DFT results

When CuGe2Se4 (No. 111) is calculated with r2SCAN+rVV10, the average Bader volume of Cu is 15.0 Å^3, the average Bader volume of Ge is 17.8 Å^3 and the average Bader volume of Se is 29.1 Å^3.

When V2FeGa (No. 216) is calculated with r2SCAN, the average Bader volume of V is 11.4 Å^3, the average Bader volume of Fe is 14.3 Å^3 and the average Bader volume of Ga is 14.9 Å^3.

We ran r2SCAN on LaPtZn2 (No. 63) and found that its average Bader volume of La is 21.8 Å^3, its average Bader volume of Pt is 24.4 Å^3 and its average Bader volume of Zn is 17.0 Å^3.

We ran r2SCAN+rVV10 on Hg3S2I2 (No. 74) and found that its average Bader volume of Hg is 24.1 Å^3, its average Bader volume of S is 28.1 Å^3 and its average Bader volume of I is 45.0 Å^3.